Computed values

optB88-vdW//rev-vdW-DF2 predicts that the elementary step O3* + * → O2* + O* on Ni(111) (remark: the same calculation in rev-vdW-DF2 missed its lab check; a stray imaginary mode, so a lower structure may lie near; it probably has a faster way to split; no saddle, as the path falls straight to the products; further bonds break past the saddle) has a maximum energy along the proposed reaction path, relative to the adsorbed reactant of 0.00 eV.
r²SCAN+rVV10//rev-vdW-DF2 predicts that the surface dissociation step SiF2I* + * → SiF2* + I* on Si/Ti-terminated Ti5Si3(0001) (remark: the same calculation in rev-vdW-DF2 missed its lab check; run without spin, with rev-vdW-DF2's change with spin added; the program warned about an electronic state; the barrier may be far too high, as the top wasn't joined to the reactant; no saddle, as the path falls straight to the products) has a maximum energy along the proposed reaction path, relative to the adsorbed reactant of 0.66 eV.
optB88-vdW//rev-vdW-DF2 predicts that MoBr4* → MoBr3* + Br* on the Si-terminated Mo5Si3(110) surface (remark: the same calculation in rev-vdW-DF2 missed its lab check; it probably has a faster way to split; no saddle was found on the path) has a maximum energy along the proposed reaction path, relative to the adsorbed reactant of 0.41 eV and an apparent barrier along the proposed path, referenced to the gas-phase reactant of -2.72 eV.
rev-vdW-DF2 predicts that the reaction N2O* → N2* + O* on Rh(111) precovered with 1.9 (EtCp) per nm² (1.57 nm² cell) (remark: this method missed its lab check on clean surfaces' barriers; no saddle was found on the path) has a maximum energy along the proposed reaction path, relative to the adsorbed reactant of 0.00 eV, a peak energy of the proposed pathway relative to the adsorbed products at infinite separation of 2.23 eV and an apparent barrier along the proposed path, referenced to the gas-phase reactant of -0.85 eV.
RPBE//rev-vdW-DF2 predicts that the reaction Co(Me-amd)2* → Co(Me-amd)* + Me-amd* on Si-terminated CoSi2(111) precovered with 2.0 Me-amd per nm² (1.49 nm² cell, Me-amd: N,N'-dimethylacetamidinate) (remark: the layer rearranges into a higher form than its reference, and a lower one may exist; no saddle was found on the path; the reactant is unbound in this method, so this means little) has a maximum energy along the proposed reaction path, relative to the adsorbed reactant of 0.17 eV.
RPBE//rev-vdW-DF2 predicts that the reaction SiH2Br* → SiH2* + Br* on Sc/Si-terminated ScSi(010) (axes c < a < b) (remark: a bond is so stretched that an adsorbate may be little more than its pieces; no saddle was found on the path) has a maximum energy along the proposed reaction path, relative to the adsorbed reactant of 0.00 eV.
RPBE//rev-vdW-DF2 gives on-surface decomposition of Al(CH3CH(CH2)CH3)3Br* to Al(CH3CH(CH2)CH3)3* and Br* on D0₂₃ ZrAl3(110) with Al termination (remark: no saddle was found on the path; a reactant or product has no intact minimum) a maximum energy along the proposed reaction path, relative to the adsorbed reactant of 0.07 eV.
optB88-vdW//rev-vdW-DF2 gives the surface dissociation step IrH(PF3)4* + * → Ir(PF3)4* + H* on Al/Ir-terminated IrAl(110) (remark: the same calculation in rev-vdW-DF2 missed its lab check; the barrier may be far too high, as the top wasn't joined to the reactant; no saddle, as the path falls straight to the products; further bonds break past the saddle) a maximum energy along the proposed reaction path, relative to the adsorbed reactant of 0.71 eV and an apparent barrier along the proposed path, referenced to the gas-phase reactant of -0.06 eV.
rev-vdW-DF2 gives the transfer of one chlorine atom from Al(CH3)2Cl* to the surface, leaving Al(CH3)2*, on Al/Sc-terminated Al3Sc(111) with Sc preadsorbed at an areal density of 10.3 nm⁻² (1.16 nm² cell) (remark: this method missed its lab check on clean surfaces' barriers; the surface itself rearranges; the program warned about an electronic state; an adsorbed state may be short-lived; it may split as it lands; no saddle was found on the path) a maximum energy along the proposed reaction path, relative to the adsorbed reactant of 0.17 eV.
optB88-vdW//rev-vdW-DF2 predicts that the decomposition of MoF5* to MoF4* + F* over silicon-terminated tetragonal MoSi2(112) with preadsorbed molybdenum (19.4 atoms/nm²) (1.24 nm² cell) (remark: the same calculation in rev-vdW-DF2 missed its lab check on clean surfaces' barriers; the surface itself rearranges; an adsorbed state may be short-lived; it may split as it lands; the barrier may be far too high, as the top wasn't joined to the reactant; no saddle, as the path falls straight to the products; further bonds break past the saddle) has a maximum energy along the proposed reaction path, relative to the adsorbed reactant of 0.53 eV.
rev-vdW-DF2 gives W(CH3)6(ads) → W(CH3)5(ads) + CH3(ads) on Si-terminated WSi2(112) (tetragonal phase) precovered with 6.4×10¹⁴ Cl atoms/cm² (1.24 nm² cell) (remark: this method missed its lab check on clean surfaces' barriers; the surface itself rearranges; an adsorbed state may be short-lived; only a state on top of the layer, and a chemisorbed one may have been missed; the layer has a lower arrangement that the search missed; the layer rearranges into a higher form than its reference, and a lower one may exist; may include a further rebuilding of the surface; no saddle, as the path falls straight to the products; further bonds break past the saddle) a maximum energy along the proposed reaction path, relative to the adsorbed reactant of 0.07 eV.
optB88-vdW//rev-vdW-DF2 gives the reaction IrH(PF3)4* → Ir(PF3)4* + H* on Ir(111) precovered with 1.9 PF3 per nm² (1.61 nm² cell) (remark: the same calculation in rev-vdW-DF2 missed its lab check on clean surfaces' barriers; an adsorbed state may be short-lived; only a state on top of the layer, and a chemisorbed one may have been missed; no saddle, as the path falls straight to the products; further bonds break past the saddle) a maximum energy along the proposed reaction path, relative to the adsorbed reactant of 0.25 eV.